{"compound": "Zr2TiSn2Se10 (zirconium titanium tin selenide)", "space_group": "No. 156", "method": "HSE03", "calculated smallest direct gap [eV]": 0.838}
{"compound": "Co3Pt intermetallic", "space_group": "No. 187", "observed": "Co3Pt (hexagonal, P63/mmc): magnetic anisotropy constant = 2.1 MJ/m³ (298 K)", "method": "GGA-PBEsol", "remark": "doubtful", "magnetocrystalline anisotropy (positive for an easy axis) [meV/atom]": 0.234, "magnetocrystalline anisotropy per volume (positive for an easy axis) [MJ/m³]": 3.160}